non-crystalline In-Ga oxide of metal composition In:Ga = 2:1, In atom (bonded to 6 O; 3.96 Å from the defect) at an O vacancy (charge +2; the missing O was bonded to 1 In and 2 Ga; nearest metals Ga at 2.1 Å, In at 2.2 Å, Ga at 2.6 Å, Ga at 2.8 Å and In at 3.6 Å) by r2SCAN (remark: not checked against measurements; a learned potential made the glass; includes a lasting rearrangement of the glass; without the cell's charged background, about 0.2 eV higher per unit of positive charge; with the core hole its sign may differ) → In 1s BE shift (initial state only) vs. mean In BE of the defect-free film -0.17 eV, change in the atom's initial-state In 1s binding energy on introducing the defect 0.08 eV
amorphous In-Ga-Zn oxide (In:Ga:Zn = 1:4:1), In atom (with a share of the trapped electrons; neighbours O at 2.17, 2.19, 2.29 and 2.32 Å; nearest metal Zn at 2.57 Å; 4.3 Å from the defect) at interstitial H (charge -1; as a hydroxyl; nearest metals Zn at 2.3 Å, Ga at 2.3 Å, In at 2.5 Å, Ga at 2.8 Å and Ga at 3.0 Å) by r2SCAN (remark: not checked against measurements; a learned potential made the glass; metals trap two of the electrons, and in HSE06 such forms are almost never as stable as charge +1; without the cell's charged background, about 0.2 eV higher per unit of positive charge; with the core hole its sign may differ) → In 1s BE shift (initial state only) vs. mean In BE of the defect-free film -0.12 eV, change in the atom's initial-state In 1s binding energy on introducing the defect -0.79 eV
amorphous In-Zn oxide (In:Zn = 1:1), In atom (bonded to 6 O; to 5 O without the defect; 3.80 Å from the defect) at an O vacancy (charge 0; the missing O was bonded to 4 In; nearest metals In at 1.4 Å, In at 2.0 Å, In at 2.4 Å, In at 2.5 Å and Zn at 3.3 Å) by r2SCAN (remark: not checked against measurements; a learned potential made the glass; with the core hole its sign may differ) → In 1s BE shift (initial state only) vs. mean In BE of the defect-free film -0.05 eV, change in the atom's initial-state In 1s binding energy on introducing the defect 0.04 eV
amorphous In-Ga-Zn-O (In:Ga:Zn = 3:1:1), In atom (bonded to 6 O; 3.57 Å from the defect) at an O vacancy (charge +2; the missing O was bonded to 2 In and 1 Ga; nearest metals Ga at 1.7 Å, In at 2.1 Å, In at 2.3 Å, In at 3.2 Å and Ga at 3.3 Å) by r2SCAN (remark: not checked against measurements; a learned potential made the glass; without the cell's charged background, about 0.2 eV higher per unit of positive charge; with the core hole its sign may differ) → In 1s BE shift (initial state only) vs. mean In BE of the defect-free film 0.54 eV, change in the atom's initial-state In 1s binding energy on introducing the defect 0.16 eV
amorphous In-Ga-Zn-O (In:Ga:Zn = 10:1:1), In atom (with a share of the trapped electrons; neighbours O at 2.25, 2.26, 2.26 and 2.36 Å; nearest metal Zn at 3.04 Å; 1.9 Å from the defect) at an O vacancy with one H 2.6 Å away (charge -1; as H on metal; the missing O was bonded to 3 In; the metals nearest to the vacant site are In at 1.9 Å, In at 2.2 Å, In at 2.3 Å, In at 2.9 Å and Zn at 3.2 Å) by r2SCAN (remark: not checked against measurements; a learned potential made the glass; it may ionize in a larger cell; metals trap two of the electrons, and in HSE06 such forms are almost never as stable as charge +1; without the cell's charged background, about 0.2 eV higher per unit of positive charge; with the core hole its sign may differ) → In 1s BE shift (initial state only) vs. mean In BE of the defect-free film 0.59 eV, change in the atom's initial-state In 1s binding energy on introducing the defect 0.20 eV
amorphous In-Ga-Zn-O (In:Ga:Zn = 2:3:1), In atom (bonded to 6 O; 3.72 Å from the defect) at an O vacancy (charge 0; the missing O was bonded to 2 In and 2 Ga; nearest metals Ga at 1.7 Å, In at 1.9 Å, Ga at 2.6 Å, In at 2.7 Å and Ga at 3.6 Å) by r2SCAN (remark: not checked against measurements; a learned potential made the glass; with the core hole its sign may differ) → In 1s BE shift (initial state only) vs. mean In BE of the defect-free film -0.18 eV, change in the atom's initial-state In 1s binding energy on introducing the defect -0.05 eV
amorphous In-Ga-Zn-O (In:Ga:Zn = 4:1:1), In atom (neighbours O at 2.02, 2.04, 2.16 and 2.38 Å; H at 1.78 Å; nearest metal Zn at 3.11 Å; 1.78 Å from the defect) at an O vacancy holding two H (charge 0; as two H on metals; the missing O was bonded to 3 In; nearest metals In at 2.1 Å, In at 2.2 Å, In at 2.2 Å, In at 3.0 Å and In at 3.4 Å) by r2SCAN (remark: not checked against measurements; a learned potential made the glass; with the core hole its sign may differ) → In 1s BE shift (initial state only) vs. mean In BE of the defect-free film 0.07 eV, change in the atom's initial-state In 1s binding energy on introducing the defect 0.21 eV
non-crystalline In-Ga oxide of metal composition In:Ga = 1:2, In atom (bonded to 6 O; to 5 O without the defect; 3.40 Å from the defect) at an O vacancy holding one H (charge -1; as H on metal; the missing O was bonded to 3 Ga; nearest metals Ga at 2.0 Å, Ga at 2.0 Å, Ga at 2.6 Å, In at 3.2 Å and Ga at 3.3 Å) by r2SCAN (remark: not checked against measurements; a learned potential made the glass; metals trap two of the electrons, and in HSE06 such forms are almost never as stable as charge +1; without the cell's charged background, about 0.2 eV higher per unit of positive charge; with the core hole its sign may differ) → In 1s BE shift (initial state only) vs. mean In BE of the defect-free film -0.48 eV, change in the atom's initial-state In 1s binding energy on introducing the defect -0.15 eV
amorphous In-Ga-Zn oxide (In:Ga:Zn = 1:1:2), In atom (bonded to 5 O; to 6 O without the defect; 3.17 Å from the defect) at interstitial H (charge -1; as H on metal; nearest metals Ga at 1.7 Å, Zn at 2.2 Å, In at 2.2 Å, Zn at 2.8 Å and In at 3.1 Å) by r2SCAN (remark: not checked against measurements; a learned potential made the glass; usually not the lowest form at this charge; without the cell's charged background, about 0.2 eV higher per unit of positive charge; with the core hole its sign may differ) → In 1s BE shift (initial state only) vs. mean In BE of the defect-free film 0.11 eV, change in the atom's initial-state In 1s binding energy on introducing the defect 0.21 eV
amorphous In-Ga-Zn oxide (In:Ga:Zn = 2:1:2), In atom (bonded to 6 O; 3.04 Å from the defect) at interstitial H (charge -1; as a hydroxyl; nearest metals Zn at 2.4 Å, In at 2.5 Å, Zn at 2.7 Å, In at 2.9 Å and In at 3.0 Å) by r2SCAN (remark: not checked against measurements; a learned potential made the glass; it may ionize in a larger cell; metals trap two of the electrons, and in HSE06 such forms are almost never as stable as charge +1; without the cell's charged background, about 0.2 eV higher per unit of positive charge; with the core hole its sign may differ) → In 1s BE shift (initial state only) vs. mean In BE of the defect-free film -0.05 eV, change in the atom's initial-state In 1s binding energy on introducing the defect 0.17 eV
amorphous In-Ga-Zn-O (In:Ga:Zn = 5:1:3), In atom (neighbours O at 2.10, 2.13, 2.13, 2.18, 2.27 and 2.31 Å; nearest metal Zn at 3.13 Å), defect-free quenched configuration #5 by r2SCAN (remark: not checked against measurements; a learned potential made the glass) → In 1s BE shift (initial state only) vs. mean In BE of the defect-free film -0.45 eV
amorphous In-Ga-Zn oxide (In:Ga:Zn = 1:2:1), In atom (bonded to 5 O; 3.77 Å from the defect) at an O vacancy with one H 3.9 Å away (charge -1; as H on metal; the missing O was bonded to 1 In, 2 Ga and 1 Zn; the metals nearest to the vacant site are Ga at 1.8 Å, In at 2.0 Å, In at 2.2 Å, Zn at 2.5 Å and In at 3.2 Å) by r2SCAN (remark: not checked against measurements; a learned potential made the glass; the structure isn't a minimum in HSE06; metals trap two of the electrons, and in HSE06 such forms are almost never as stable as charge +1; without the cell's charged background, about 0.2 eV higher per unit of positive charge; with the core hole its sign may differ) → In 1s BE shift (initial state only) vs. mean In BE of the defect-free film -0.23 eV, change in the atom's initial-state In 1s binding energy on introducing the defect -0.26 eV
amorphous In-Ga oxide (In:Ga = 3:1), In atom (bonded to 6 O; 3.76 Å from the defect) at an O vacancy (charge 0; the missing O was bonded to 2 In and 1 Ga; nearest metals In at 1.6 Å, Ga at 1.6 Å, In at 2.3 Å, In at 3.2 Å and Ga at 3.5 Å) by r2SCAN (remark: not checked against measurements; a learned potential made the glass; with the core hole its sign may differ) → In 1s BE shift (initial state only) vs. mean In BE of the defect-free film 0.20 eV, change in the atom's initial-state In 1s binding energy on introducing the defect 0.08 eV
amorphous In-Ga-Zn-O (In:Ga:Zn = 3:2:1), In atom (bonded to 5 O; 3.61 Å from the defect) at an O vacancy (charge +2; the missing O was bonded to 1 In, 1 Ga and 2 Zn; nearest metals In at 2.2 Å, Zn at 2.3 Å, Ga at 2.5 Å, Zn at 2.6 Å and In at 3.6 Å) by r2SCAN (remark: not checked against measurements; a learned potential made the glass; includes a lasting rearrangement of the glass; without the cell's charged background, about 0.2 eV higher per unit of positive charge; with the core hole its sign may differ) → In 1s BE shift (initial state only) vs. mean In BE of the defect-free film -0.06 eV, change in the atom's initial-state In 1s binding energy on introducing the defect 0.05 eV
non-crystalline In-Zn oxide of metal composition In:Zn = 5:1, In atom (bonded to 6 O; 3.64 Å from the defect) (the higher in shift of 2 such) at an O vacancy (charge 0; the missing O was bonded to 3 In; nearest metals In at 1.6 Å, In at 1.9 Å, In at 2.1 Å, In at 3.6 Å and In at 3.6 Å) by r2SCAN (remark: not checked against measurements; a learned potential made the glass; with the core hole its sign may differ) → In 1s BE shift (initial state only) vs. mean In BE of the defect-free film 0.17 eV, change in the atom's initial-state In 1s binding energy on introducing the defect -0.10 eV
non-crystalline In-Ga oxide of metal composition In:Ga = 1:1, In atom (with a share of the trapped electrons; neighbours O at 2.14, 2.18, 2.20 and 2.51 Å; nearest metal Ga at 2.67 Å; 1.65 Å from the defect) at an O vacancy (charge 0; the missing O was bonded to 1 In and 2 Ga; nearest metals Ga at 1.5 Å, In at 1.6 Å, Ga at 2.6 Å, Ga at 3.3 Å and In at 3.4 Å) by r2SCAN (remark: not checked against measurements; a learned potential made the glass; with the core hole its sign may differ) → In 1s BE shift (initial state only) vs. mean In BE of the defect-free film 0.47 eV, change in the atom's initial-state In 1s binding energy on introducing the defect 0.28 eV
In2O3 with an amorphous structure, In atom (bonded to 5 O; 2.60 Å from the defect) at an O vacancy holding two H (charge +2; as one H on metal and a hydroxyl; the missing O was bonded to 4 In; nearest metals In at 2.0 Å, In at 2.3 Å, In at 2.4 Å, In at 2.9 Å and In at 4.0 Å) by r2SCAN (remark: not checked against measurements; a learned potential made the glass; without the cell's charged background, about 0.2 eV higher per unit of positive charge; with the core hole its sign may differ) → In 1s BE shift (initial state only) vs. mean In BE of the defect-free film 0.49 eV, change in the atom's initial-state In 1s binding energy on introducing the defect 0.26 eV
non-crystalline In-Zn oxide of metal composition In:Zn = 2:1, In atom (bonded to 5 O; 3.82 Å from the defect) at an O vacancy holding two H (charge 0; as two H on metals; the missing O was bonded to 4 In; nearest metals In at 1.7 Å, In at 2.4 Å, In at 2.4 Å, In at 2.8 Å and Zn at 3.7 Å) by r2SCAN (remark: not checked against measurements; a learned potential made the glass; includes a lasting rearrangement of the glass; with the core hole its sign may differ) → In 1s BE shift (initial state only) vs. mean In BE of the defect-free film 0.40 eV, change in the atom's initial-state In 1s binding energy on introducing the defect 0.07 eV
amorphous In-Ga-Zn-O (In:Ga:Zn = 4:2:3), In atom (bonded to 6 O; 3.94 Å from the defect) at an O vacancy with one H 3.5 Å away (charge -1; as H on metal; the missing O was bonded to 3 In and 1 Zn; the metals nearest to the vacant site are In at 1.9 Å, In at 2.2 Å, In at 2.2 Å, In at 2.4 Å and Zn at 2.9 Å) by r2SCAN (remark: not checked against measurements; a learned potential made the glass; it may ionize in a larger cell; metals trap two of the electrons, and in HSE06 such forms are almost never as stable as charge +1; without the cell's charged background, about 0.2 eV higher per unit of positive charge; with the core hole its sign may differ) → In 1s BE shift (initial state only) vs. mean In BE of the defect-free film -0.13 eV, change in the atom's initial-state In 1s binding energy on introducing the defect 0.09 eV
amorphous In-Ga-Zn-O (In:Ga:Zn = 1:3:2), In atom (bonded to 5 O and 1 H; to 5 O without the defect; 2.29 Å from the defect) at interstitial H (charge -1; as H on metal; nearest metals In at 1.8 Å, In at 2.3 Å, Ga at 2.4 Å, Ga at 2.7 Å and Ga at 3.1 Å) by r2SCAN (remark: not checked against measurements; a learned potential made the glass; usually not the lowest form at this charge; includes a lasting rearrangement of the glass; without the cell's charged background, about 0.2 eV higher per unit of positive charge; with the core hole its sign may differ) → In 1s BE shift (initial state only) vs. mean In BE of the defect-free film -0.11 eV, change in the atom's initial-state In 1s binding energy on introducing the defect -0.26 eV
amorphous In-Ga-Zn-O (In:Ga:Zn = 2:1:1), In atom (bonded to 6 O; 2.56 Å from the defect) at interstitial H (charge +1; as a hydroxyl; nearest metals Zn at 2.5 Å, In at 2.6 Å, Zn at 2.7 Å, Ga at 2.9 Å and Zn at 2.9 Å) by r2SCAN (remark: not checked against measurements; a learned potential made the glass; includes a lasting rearrangement of the glass; without the cell's charged background, about 0.2 eV higher per unit of positive charge; with the core hole its sign may differ) → In 1s BE shift (initial state only) vs. mean In BE of the defect-free film 0.14 eV, change in the atom's initial-state In 1s binding energy on introducing the defect 0.05 eV
amorphous In-Ga-Zn-O (In:Ga:Zn = 2:1:3), In atom (bonded to 6 O; 3.88 Å from the defect) at an O vacancy with one H 2.6 Å away (charge -1; as H on metal; the missing O was bonded to 3 In and 1 Zn; the metals nearest to the vacant site are In at 1.8 Å, Zn at 2.3 Å, In at 2.3 Å, In at 2.6 Å and Zn at 2.8 Å) by r2SCAN (remark: not checked against measurements; a learned potential made the glass; it may ionize in a larger cell; metals trap two of the electrons, and in HSE06 such forms are almost never as stable as charge +1; without the cell's charged background, about 0.2 eV higher per unit of positive charge; with the core hole its sign may differ) → In 1s BE shift (initial state only) vs. mean In BE of the defect-free film -0.12 eV, change in the atom's initial-state In 1s binding energy on introducing the defect -0.25 eV
low-density amorphous InGaZnO4 (4.75 g/cm³), In atom (neighbours O at 2.09, 2.13, 2.18 and 2.24 Å; H at 1.79 Å; nearest metal Ga at 2.99 Å; 1.79 Å from the defect) at an O vacancy holding two H (charge 0; as two H on metals; the missing O was bonded to 2 In, 1 Ga and 1 Zn; nearest metals In at 2.0 Å, Ga at 2.3 Å, Zn at 2.6 Å, In at 2.6 Å and Zn at 3.5 Å) by r2SCAN (remark: not checked against measurements; a learned potential made the glass; includes a lasting rearrangement of the glass; with the core hole its sign may differ) → In 1s BE shift (initial state only) vs. mean In BE of the defect-free film 0.49 eV, change in the atom's initial-state In 1s binding energy on introducing the defect 0.14 eV